Simulation summary

HSE06@PBE gives 1T-SnSe2 a theoretical band gap of 0.9 eV. Measurements on SnSe2 (P-3m1) find a band gap of 1.03 eV (CdI2 type, single crystal, 77 K, indirect, forbidden transitions, phonon energy ignored, optical absorption edge).